Calculated properties

Task: estimate the r2SCAN+rVV10 result for PtTe₂Br (space group C2/m, monoclinic).
Answer: unscreened Drude plasma energy 4.02 eV, minimum Drude plasma frequency over polarization directions 3.51 eV, first (lowest) plasmon energy 19.26 eV, solar absorptance of an opaque sample 49 %, VLT (10 nm film) 20 % and width of the hyperbolic frequency range 0.00 eV

Task: estimate the r2SCAN result for Ca₂MgPd₂ (space group P4/mbm, tetragonal).
Answer: unscreened Drude plasma energy 4.58 eV, minimum Drude plasma frequency over polarization directions 3.87 eV, first (lowest) plasmon energy 7.37 eV, plasmonic quality factor −ε1/ε2 at 633 nm 0.99, solar absorptance of an opaque sample 33 % and VLT (10 nm film) 45 %

Q: What does r2SCAN give for V₆IrSn (space group Pm3̄, cubic)?
A: The unscreened Drude plasma energy is 2.80 eV, the first (lowest) plasmon energy is 19.29 eV, the plasmonic quality factor −ε1/ε2 at 633 nm is 0.06, the solar absorptance of an opaque sample is 35 %, the VLT (10 nm film) is 13 % and the ⟨ε2^inter⟩ (800–2500 nm) is 58.

Q: What does r2SCAN give for CrHfN (space group P4/nmm, tetragonal)?
A: The unscreened Drude plasma energy is 3.71 eV, the minimum Drude plasma frequency over polarization directions is 1.11 eV, the first (lowest) plasmon energy is 18.21 eV, the solar absorptance of an opaque sample is 50 %, the VLT (10 nm film) is 27 % and the width of the hyperbolic frequency range is 0.08 eV.

Task: estimate the r2SCAN result for CaY₂Cu₂ (space group P4/mbm, tetragonal).
Answer: unscreened Drude plasma energy 2.59 eV, minimum Drude plasma frequency over polarization directions 2.39 eV, first (lowest) plasmon energy 12.02 eV, plasmonic quality factor −ε1/ε2 at 633 nm 0.92, solar absorptance of an opaque sample 36 % and VLT (10 nm film) 45 %

Q: What does r2SCAN give for NbMnPt₂ (space group P4/mmm, tetragonal)?
A: The unscreened Drude plasma energy is 4.09 eV, the minimum Drude plasma frequency over polarization directions is 3.83 eV, the first (lowest) plasmon energy is 13.15 eV, the solar absorptance of an opaque sample is 41 %, the VLT (10 nm film) is 11 % and the width of the hyperbolic frequency range is 0.00 eV.

Q: What does r2SCAN give for ZrTiCSe (space group P3̄m1, trigonal)?
A: The unscreened Drude plasma energy is 2.56 eV, the minimum Drude plasma frequency over polarization directions is 1.98 eV, the first (lowest) plasmon energy is 20.61 eV, the solar absorptance of an opaque sample is 49 %, the VLT (10 nm film) is 39 % and the width of the hyperbolic frequency range is 0.00 eV.

Task: estimate the r2SCAN result for Ti4Ni2O (space group Fd-3m).
Answer: unscreened Drude plasma energy 1.80 eV, first (lowest) plasmon energy 14.70 eV, solar absorptance of an opaque sample 46 %, VLT (10 nm film) 21 % and ⟨ε2^inter⟩ (800–2500 nm) 35

Q: What does r2SCAN give for HfCoZnAl (space group F-43m)?
A: The unscreened Drude plasma energy is 1.69 eV, the first (lowest) plasmon energy is 17.10 eV, the solar absorptance of an opaque sample is 46 %, the VLT (10 nm film) is 22 % and the ⟨ε2^inter⟩ (800–2500 nm) is 31.

Task: estimate the r2SCAN result for tetragonal CeC2 (space group I4/mmm).
Answer: unscreened Drude plasma energy 3.20 eV, minimum Drude plasma frequency over polarization directions 2.55 eV, plasmonic quality factor −ε1/ε2 at 633 nm 0.65, solar absorptance of an opaque sample 38 %, VLT (10 nm film) 49 % and ⟨ε2^inter⟩ (800–2500 nm) 37

Task: estimate the r2SCAN result for Mg₆AgIn (space group P6̄m2, hexagonal).
Answer: unscreened Drude plasma energy 5.57 eV, minimum Drude plasma frequency over polarization directions 5.51 eV, first (lowest) plasmon energy 11.08 eV, plasmonic quality factor −ε1/ε2 at 633 nm 1.3, solar absorptance of an opaque sample 18 % and VLT (10 nm film) 17 %

Q: What does r2SCAN give for Sc₃TaN₄ (space group Cmmm, orthorhombic)?
A: The unscreened Drude plasma energy is 5.71 eV, the minimum Drude plasma frequency over polarization directions is 5.29 eV, the first (lowest) plasmon energy is 2.38 eV, the width of the transparency window above the plasmon is 0.34 eV, the plasmonic quality factor −ε1/ε2 at 633 nm is 2.3 and the solar absorptance of an opaque sample is 36 %.

Task: estimate the r2SCAN result for HfTiPd₄Zn₂ (space group P4/mmm, tetragonal).
Answer: unscreened Drude plasma energy 4.80 eV, first (lowest) plasmon energy 12.93 eV, plasmonic quality factor −ε1/ε2 at 633 nm 0.15, solar absorptance of an opaque sample 42 %, VLT (10 nm film) 37 % and width of the hyperbolic frequency range 0.00 eV

Task: estimate the r2SCAN result for Y5Pt2Sb (space group I4/mcm).
Answer: unscreened Drude plasma energy 1.95 eV, minimum Drude plasma frequency over polarization directions 1.87 eV, first (lowest) plasmon energy 12.60 eV, plasmonic quality factor −ε1/ε2 at 633 nm 0.22, solar absorptance of an opaque sample 47 % and VLT (10 nm film) 42 %

Q: What does r2SCAN give for CuSn₄S₈ (space group F4̄3m, cubic)?
A: The unscreened Drude plasma energy is 2.62 eV, the first (lowest) plasmon energy is 0.91 eV, the width of the transparency window above the plasmon is 0.60 eV, the solar absorptance of an opaque sample is 73 %, the VLT (10 nm film) is 68 % and the ⟨ε2^inter⟩ (800–2500 nm) is 0.39.

Task: estimate the r2SCAN result for CoAuAl₂ (space group P4/mmm, tetragonal).
Answer: unscreened Drude plasma energy 5.78 eV, minimum Drude plasma frequency over polarization directions 3.64 eV, first (lowest) plasmon energy 18.61 eV, plasmonic quality factor −ε1/ε2 at 633 nm 0.06, solar absorptance of an opaque sample 40 % and VLT (10 nm film) 25 %